Task: estimate the r2SCAN+rVV10 result for KCu<sub>2</sub>Se<sub>2</sub> (space group I4/mmm).
Answer: magnetic moment per atom 0.00 μ_B/atom

Task: estimate the r2SCAN+rVV10 result for Li<sub>2</sub>PbF<sub>6</sub> (space group R-3).
Answer: magnetic moment per atom 0.00 μ_B/atom

Task: estimate the r2SCAN+rVV10 result for BaBiCuTe3 (space group Cmcm).
Answer: magnetic moment per atom 0.00 μ_B/atom

Task: estimate the r2SCAN+D4 result for SbF<sub>5</sub> (space group Cc).
Answer: magnetic moment per atom 0.00 μ_B/atom